Crystal; Symmetry; Theory; Calculated band gap E_g [eV]
aluminum titanium nitride (Al3TiN4); Pmn21, No. 31; r²SCANh; 1.39